First-principles data

Compound	Case	Theory	Remark	Result
a-SiO2 with an areal fluorine density of 4.1×10¹⁴ cm⁻²	etch step (*O)2SiF2 + Cl2(g) → (*O)SiClF2 + *OCl (Cl2 breaking the Si-O back bond), at a site where one Si atom starts bonded to F at 1.56, F at 1.58, O at 1.60, O at 1.61 Å, 1.45 nm² cell	transition-state theory on ωB97M-V//r2SCAN+rVV10 with a CCSD(T) cluster correction	r2SCAN+rVV10 missed its lab check on barriers; a lower path may exist; one patch of a glass that a learned potential made; one site of one small amorphous model; the surface is metastable, as it has a lower form	log10 of the rate per vacant site in s⁻¹ for barrier crossing from the gas phase, 1 Torr and 25 °C -51.4; log10 of the rate per vacant site in s⁻¹ for barrier crossing from the gas phase, 1 Torr and 250 °C -28.3; log10 of the rate per vacant site in s⁻¹ for barrier crossing from the gas phase, 1 Torr and 600 °C -15.8; log10 of the kinetic constant in s⁻¹ for the adsorbed molecule passing over the barrier at 25 °C -47.2; log10 of the kinetic constant in s⁻¹ for the adsorbed molecule passing over the barrier at 250 °C -21.7; log10 of the kinetic constant in s⁻¹ for the adsorbed molecule passing over the barrier at 600 °C -8.2
Ge(111), with one H on each top Ge atom	etch step (*Ge)SiH2(OH) + HF(g) → *GeH + SiH2F(OH)(g) (HF breaking the last Si-Ge back bond), 1.25 nm² cell	transition-state theory on r2SCAN+rVV10	this method missed its lab check on barriers	base-10 logarithm of the reaction rate in s⁻¹ per unoccupied site, starting from the gaseous reactant at 1 Torr and 25 °C -14.4; base-10 logarithm of the reaction rate in s⁻¹ per unoccupied site, starting from the gaseous reactant at 1 Torr and 250 °C -7.2; base-10 logarithm of the reaction rate in s⁻¹ per unoccupied site, starting from the gaseous reactant at 1 Torr and 600 °C -3.3; log base 10 of the per-second reaction rate constant of the adsorbed species at 25 °C -11.2; log base 10 of the per-second reaction rate constant of the adsorbed species at 250 °C -1.3; log base 10 of the per-second reaction rate constant of the adsorbed species at 600 °C 4.0